Computed values

We ran DFT-HSE06 on a v_O center in O₇Sn₂Sr₃ in Cmcm, no. 63 (direct coordinates 0 0.68 0.25, Wyckoff symbol 4c) (remark: further charges may be stable; The perfect crystal gains by a distortion that a defect or a carrier set off in another calculation, so it is probably unstable at 0 K, and these numbers are for the undistorted form) and found that its (+2/0) charge transition level above the VBM is 2.95 eV and its (+2/0) charge transition level below the CBM is 1.14 eV.
When a S_O center in C-type Dy₂O₃ is calculated with DD-RSH-CAM (remark: further charges may be stable; 4f levels left out), the (+4/+2) charge transition level above the VBM is 2.23 eV, the (+4/+2) charge transition level below the CBM is 4.68 eV, the (+2/0) charge transition level above the VBM is 2.79 eV, the (+2/0) charge transition level below the CBM is 4.12 eV, the (0/−1) charge transition level above the VBM is 6.19 eV and the (0/−1) charge transition level below the CBM is 0.72 eV.
When a Cr_Cd center in wurtzite CdSe is calculated with DFT-HSE06, the (+1/0) charge transition level above the VBM is 0.41 eV and the (+1/0) charge transition level below the CBM is 1.17 eV. In experiments on CdSe (P63mc), the defect level above the valence band is 0.64 eV (for Cr, single donor (0/+)) and the defect level above the valence band is 0.64 eV (for Cr, donor (0/+), substitutional on cation site).
We ran r2SCAN with HSE06 band edges on a v_Zn center in BCl₂O₃RbZn₂ in R32, no. 155 and found that its (−1/−2) charge transition level above the VBM is 2.76 eV and its (−1/−2) charge transition level below the CBM is 2.85 eV.
We ran DFT-r2SCAN on a v_F center in alpha-CaF₂ and found that its (+1/0) charge transition level above the VBM is 6.46 eV and its (0/−1) charge transition level above the VBM is 7.50 eV.
We ran r2SCAN with HSE06 band edges on As on Ga's site in Ga4AsP3 in P-43m and found that its (+2/+1) charge transition level above the VBM is 0.57 eV, its (+2/+1) charge transition level below the CBM is 1.37 eV, its (+1/0) charge transition level above the VBM is 1.00 eV, its (+1/0) charge transition level below the CBM is 0.94 eV, its (0/−1) charge transition level above the VBM is 1.91 eV and its (0/−1) charge transition level below the CBM is 0.03 eV.
When the S_O-Liᵢ associate in α-quartz O₂Si in P3₂21, no. 154 is calculated with DFT-r2SCAN (remark: S_O–Li_i(+1) is lower with its parts further apart; the host may rearrange around S_O–Li_i(-1)), the (+1/−1) charge transition level above the VBM is 5.28 eV.
When a N_S center in La₃NOS₂ in C2/m, no. 12 (4i Wyckoff site with reduced coordinates (0.21, 0, 0.16)) is calculated with r2SCAN with HSE06 band edges (remark: further charges may be stable), the (0/−1) charge transition level above the VBM is 0.94 eV and the (0/−1) charge transition level below the CBM is 1.99 eV.
When a Si_C center in 4H-CSi (Wyckoff position 2a (0, 0, 0.19)) is calculated with r2SCAN with HSE06 band edges, the (+1/0) charge transition level above the VBM is 0.56 eV and the (+1/0) charge transition level below the CBM is 2.58 eV.
When a v_La center in CuLa₃Se₇Si in P6₃, no. 173 is calculated with DFT-HSE06 (remark: further charges may be stable), the (+1/−2) charge transition level above the VBM is 0.60 eV, the (+1/−2) charge transition level below the CBM is 1.68 eV, the (−2/−3) charge transition level above the VBM is 0.99 eV and the (−2/−3) charge transition level below the CBM is 1.28 eV.
We ran r2SCAN+rVV10 with HSE06 band edges on H vacancy in CaBr2·6H2O in P321 (site 6g at 0.1 0.42 0.1) and found that its (+1/0) charge transition level above the VBM is 0.97 eV, its (+1/0) charge transition level below the CBM is 4.40 eV, its (0/−1) charge transition level above the VBM is 1.08 eV and its (0/−1) charge transition level below the CBM is 4.29 eV.
We ran r2SCAN with HSE06 band edges on S vacancy in antifluorite Na2S in Fm-3m (remark: further charges may be stable) and found that its (+2/+1) charge transition level above the VBM is 1.47 eV, its (+2/+1) charge transition level below the CBM is 2.06 eV, its (+1/0) charge transition level above the VBM is 2.58 eV and its (+1/0) charge transition level below the CBM is 0.95 eV.
When a v_Zn center in AgCuSnTe₄Zn in I4̄, no. 82 is calculated with r2SCAN+rVV10 with HSE06 band edges (remark: further charges may be stable), the (−1/−2) charge transition level above the VBM is 0.12 eV and the (−1/−2) charge transition level below the CBM is 0.32 eV.
We ran DFT-HSE06 on a Sm_Cd center in CdCu₂S₂Se₂Si in C2, no. 5 (remark: 4f levels left out) and found that its (+1/0) charge transition level above the VBM is 1.84 eV and its (+1/0) charge transition level below the CBM is 0.02 eV.
When the F_O-Nb_Hf associate in monoclinic HfO₂ is calculated with DFT-r2SCAN (remark: some electrons of F_O–Nb_Hf(-3) may be the host's own), the (0/−3) charge transition level above the VBM is 4.72 eV.
When a v_Ge center in Ag₂GeHgS₄ in I4̄2m, no. 121 is calculated with r2SCAN with HSE06 band edges (remark: further charges may be stable), the (+2/0) charge transition level above the VBM is 0.77 eV, the (+2/0) charge transition level below the CBM is 0.46 eV, the (0/−1) charge transition level above the VBM is 1.07 eV and the (0/−1) charge transition level below the CBM is 0.16 eV.